According to DFT-r2SCAN, B-beta CsSnI3 has a mean electron effective mass of 0.12 m_e.

At the DFT-PBE level, antifluorite Li2Te (under 1.5 GPa pressure) shows a mean electron effective mass of 0.35 m_e.

At the r²SCAN+D3(BJ) level, InB5N6 [P-62m] (under 6 GPa pressure) shows a mean electron effective mass of 0.31 m_e.

At the optB86b-vdW level, m-HfO2 shows a mean electron effective mass of 1.44 m_e.

According to DFT-PBEsol, In3GaTe4 [I422] (+4.5% (001) biaxial strain, out-of-plane dimension fixed) has a mean electron effective mass of 0.31 m_e.

According to DFT-PBEsol, NaO3F [P213] has a mean electron effective mass of 4.53 m_e.

At the LAK level, BaSrZrTiO6 [Pmm2] (-2.4% [001] uniaxial strain) shows a mean electron effective mass of 0.68 m_e.

At the DFT-r2SCAN level, MoSeTe [P-6m2] shows a mean electron effective mass of 0.70 m_e.

According to rSCAN, ZnSiN2 [P3m1] has a mean electron effective mass of 0.27 m_e.

At the rev-vdW-DF2 level, SnPtS2Se2 [P2/m] (remark: doubtful: the gap is so narrow that the bands may be inverted) shows a mean electron effective mass of 0.61 m_e.

According to DFT (LDA), Hf3ZrO8 [C2/c] has a mean electron effective mass of 0.83 m_e.

At the DFT-r2SCAN level, InGa2Al2Sb5 [Cm] shows a mean electron effective mass of 0.05 m_e.

At the optB88-vdW level, elpasolite Cs2LiYCl6 [Fm-3m] (+2% uniaxial strain along [110], other dimensions held) shows a mean electron effective mass of 1.54 m_e.

At the DFT (LDA) level, K5CuSb2 [R-3m] ((0001) in-plane biaxial strain of -2.4%) shows a mean electron effective mass of 0.19 m_e.

At the DFT-PBEsol level, Al3GaP4 [P-43m] ((111) in-plane biaxial strain of -0.8%) shows a mean electron effective mass of 0.60 m_e.

At the DFT-PBE level, a two-dimensional (2D) nanosheet of Hf2SnS3Se3 (ε_biax = +1.5% in plane) shows a mean electron effective mass of 0.40 m_e.